Calculations on Co_Ga in monoclinic Ga2O3 (4i site, CN = 6 (O), mean d = 2.00 Å) with DD-RSH-CAM (remark: this method missed its lab check on levels) yield an emission width at 300 K (hole capture at charge -1) of 0.71 eV.
Calculations on interstitial C next to a vacancy of Sc in Al2Sc (Fd-3m) (in a hole beside the vacant site) with r2SCAN (remark: not checked against measurements) yield a formation energy relative to that of another arrangement of the same pair of -0.06 eV, a formation energy relative to that of C's most stable site (extreme Al-rich limit, where a native defect costs no energy) of 0.90 eV, a formation energy relative to that of C's most stable site (extreme Sc-rich limit, where a native defect costs no energy) of 3.02 eV and a formation energy relative to that of C's most stable site (chemical potentials midway between their two extremes) of 1.96 eV.
Calculations on dissociation of adsorbed CH3CHCH2 into CH2CHCH2* and H* on Al-terminated NiAl(100) with r²SCAN+rVV10//rev-vdW-DF2 (remark: not checked against measurements) yield a reaction energy (each species adsorbed separately) of -0.35 eV.
Calculations on a Ga atom (bonded to 5 O; 2.85 Å from the defect) at interstitial H (charge -1; as H on metal; nearest metals Ga at 1.7 Å, In at 2.2 Å, In at 2.8 Å, Ga at 2.9 Å and Ga at 3.1 Å) in amorphous oxide of In and Ga in the atomic ratio 2:1 with r2SCAN (remark: such values missed their lab check; a learned potential made the glass; the structure isn't a minimum in HSE06; usually not the lowest form at this charge) yield a quadrupole coupling C_Q of ⁷¹Ga of 20.8 MHz and a field-gradient asymmetry η of 0.04.